Calculated properties

formula; symmetry; theory; result
LiZnO; R-3m; rev-vdW-DF2; formation energy -1.3 eV per atom
In2TaMoS4; P-6m2, No. 187; rev-vdW-DF2; volume 21 Å³ per atom
SrPtIr2O6; Cmmm; DFT (r2SCAN); volume 12 Å³ per atom
AgHgGaTe3; Cc, No. 9; HSE06 with spin-orbit coupling; "share of the conduction edge's spins on one axis in HSE06 88 %; spin splitting at the conduction edge in HSE06 0.000 meV; band gap with spin-orbit coupling in HSE06 0.56 eV; share of the valence edge's spins on one axis in HSE06 94 %; spin splitting at the valence edge in HSE06 13 meV; split-off energy of the valence edge in HSE06 0.816 eV"
AgNO3·H2O; C2; r²SCAN with spin-orbit coupling; "Rashba coefficient of the conduction edge in r2SCAN 0.00 eV Å; valley splitting of the valence edge in r2SCAN 0.000 meV"
ThSnO3; P4/nmm, No. 129; r²SCAN+rVV10; "lowest optical vibration 61 cm⁻¹; highest vibration at Γ, with the longitudinal shift 590 cm⁻¹; total width of the hyperbolic ranges 109 cm⁻¹"
BeCH4I2; Ama2, No. 40; r²SCAN+D3; net magnetic moment 0.0 μB per atom
LaAgTiO4; P4/nmm, No. 129; hybrid DFT (HSE06); computed least direct gap 3.30 eV